Formula, Case, Theory, Remark, Result
(101) face of alpha-cristobalite SiO2 carrying 4.9 hydroxyls per square nanometre as single silanols, "C atom (in C6H16NSi; bonded to 3 H and Si; one of 2 alike) of the adsorbed product of the step O-H* + SiMe3(NEt2) → O-SiMe2(NEt2)* + CH4, coverage 0.61 per nm²", PBEsol ΔSCF on r²SCAN+rVV10 geometries, not checked against measurements; the product may have lower forms, core-level C 1s binding-energy shift (relative to C bonded to 3 H and Si in gaseous SiMe3(NEt2)) 0.39 eV
bare Ru(0001), "C atom (bonded to 2 H, N and C; C-N 1.47 Å, C-C 1.52 Å; one of 3 alike) of intact adsorbed Hf(NEtMe)4, coverage 0.63 per nm²", RPBE ΔSCF on r²SCAN+rVV10 geometries, not checked against measurements, "core-level C 1s binding-energy shift (relative to C bonded to 2 H, N and C in gaseous Hf(NEtMe)4, after adding the adsorbate-free surface's work function) -0.52 eV"
amorphous HfO2 with 6.7 OH per nm², "C atom (bonded to 2 H, O and C) of intact adsorbed EtOH, coverage 0.84 per nm²", r²SCAN ΔSCF on r²SCAN+rVV10 geometries, "not checked against measurements; one small patch, and a learned potential made the glass", "core-level C 1s binding-energy shift (relative to C bonded to 2 H, O and C in gaseous EtOH) -0.93 eV; initial-state part of the C 1s shift (relative to C bonded to 2 H, O and C in gaseous EtOH) 0.58 eV; final-state (screening) part of the C 1s shift (relative to C bonded to 2 H, O and C in gaseous EtOH) -1.51 eV"
adsorbate-free Mo(110), "C atom (bonded to 2 H and 2 C; one of 2 alike) of intact adsorbed (benzene)(1,3-cyclohexadiene)ruthenium, coverage 0.89 per nm²", PBEsol ΔSCF on r²SCAN+rVV10 geometries, "not checked against measurements; partly dissociated, with a bond stretched by over 18%; the hole is probably overscreened in this small cell; a charge-transfer final state, so the main line may lie higher", "core-level C 1s binding-energy shift (relative to C bonded to 2 H and 2 C in gaseous Ru(C6H6)(chd), after adding the adsorbate-free surface's work function) 0.40 eV"